Calculated properties

| formula | system | method | remark | Em for migration 10 Å away from the lowest-energy site [eV] |
|---|---|---|---|---|
| added Co atom in a-SnO2 | charge +3, mean over cells | r2SCAN | not checked against measurements; a learned potential made the glass; a lower path may be missing | 2.75 |
| added La atom in a-Y2Si2O7 | charge +3, mean over cells | DD-PBE0 on r²SCAN geometries | not checked against measurements; a learned potential made the glass; a lower path may be missing | 4.00 |